Simulation summary

Within DFT-LDA, LiCuIn2Te4 [I-4, tetragonal] is found to have an energy of mixing from CuInTe2 and LiInTe2 in the I-42d structure of 4.948 meV/atom and a highest zone-centre vibration of the computed cell of 376.2 cm⁻¹.